DFT results

tetragonal VTaO4 in I4_1md, tetragonal / DFT-r2SCAN / formation energy: -2.97 eV per atom
orthorhombic Cu3PSb in Pmm2, orthorhombic / DFT-PBEsol / formation energy: 0.07 eV per atom
orthorhombic Rb2FeZn4Sb4 in Cmcm, orthorhombic / DFT-PBE / volume: 26.8 Å³ per atom
ScZn5 in P6/mmm / MACE-MPA-0 (machine-learned potential) / volume: 16.0 Å³ per atom
Fe15Co in Pm-3m, +2% uniaxial strain along [001], other dimensions held / DFT-PBEsol / density of states within about 0.4 eV of the Fermi level: 0.836 states/eV per atom / spin polarisation near the Fermi level: 22.77 % / largest spin moment on one atom: 2.373 μB / uniaxial stress, positive in tension: 5.585 GPa
cubic Fe4Co3Ni in Im-3m, cubic / DFT-PBEsol / magnetic moment: 2.07 μB per atom
PbTiO3 in P4mm / PBE0 / theoretical smallest direct gap: 4.313 eV
cubic ReNi2Si in Fm-3m, cubic, on the lattice of MnNi2Si / rSCAN (remark: doubtful) / magnetic moment: 0.26 μB per atom
NbZrTi2Si8 in Amm2 / PET-MAD-S 1.6 (machine-learned potential) / bulk modulus: 132 GPa
cubic Ba2SnTiO6 in Fm-3m, cubic, -2% uniaxial strain along [001] / MACE-MPA-0 (machine-learned potential) / volume: 13.6 Å³ per atom
Cr2PbGeI2, free-standing 2D crystal, +1% biaxial strain in its plane / DFT-PBE / magnetic moment: 1.36 μB per atom
rhombohedral MgGa5P4 in R3m, rhombohedral / GFN1-xTB (tight binding) / volume: 24.7 Å³ per atom
SrPbAsBr in Pmm2 / revPBE (remark: doubtful: it includes the strain energy of another functional's geometry) / formation energy: -0.85 eV per atom
rhombohedral InAlPSb in R3m, rhombohedral, at 3 GPa / DFT-PBEsol / bulk modulus: 72 GPa
TlGaTe2, free-standing 2D crystal / DFT-PBEsol / theoretical smallest direct gap: 0.665 eV
orthorhombic BaSrHf2O6 in Amm2, orthorhombic / DFT-PBEsol / volume: 14.1 Å³ per atom
LiNbS3 in R3c / PET-MAD-S 1.6 (machine-learned potential) / lowest optical phonon at the zone centre (negative if imaginary): 90.57 cm⁻¹
trigonal SiSSe in P3m1, trigonal / PET-MAD-S 1.6+D3(BJ) (machine-learned potential) / formation energy: -0.54 eV per atom
BaHfGe2Cl in Cc, +1.2% uniaxial strain along [100] / DFT-PBE / density of states within about 0.2 eV of the Fermi level: 0.375 states/eV per atom / energy relative to the unstrained cell: 0.484 meV/atom / uniaxial stress, positive in tension: 0.547 GPa
rhombohedral TiOF in R-3m, rhombohedral, +1% biaxial strain in the (0001) plane, other dimensions held / AM05 / density of states within about 0.2 eV of the Fermi level: 0.746 states/eV per atom / spin polarisation near the Fermi level: 92.85 % / largest spin moment on one atom: 0.920 μB
tetragonal MgGaAlSe4 in I-4, tetragonal, at 1 GPa / DFT-r2SCAN (remark: without LO-TO splitting) / highest zone-center phonon: 372 cm⁻¹
monoclinic In4Ga2P3As3 in Cm, monoclinic, +1% uniaxial strain along [001] / DFT-r2SCAN / theoretical smallest direct gap: 0.603 eV
Hf3ZrO8 in Pmm2, +2.25% biaxial strain in the (100) plane / DFT-PBEsol (remark: doubtful) / energy relative to the unstrained cell: 9.262 meV/atom
hexagonal AuNi3In2 in P-6m2, hexagonal / MACE-MPA-0 (machine-learned potential) / formation energy: -0.13 eV per atom